* Cr2Ta2C3 (P-1, #2), neutral He_i, 35-atom cell, μi = μi(pure element): r2SCAN-L (remark: doubtful: it includes the strain energy of another functional's geometry) formation energy 3.55 eV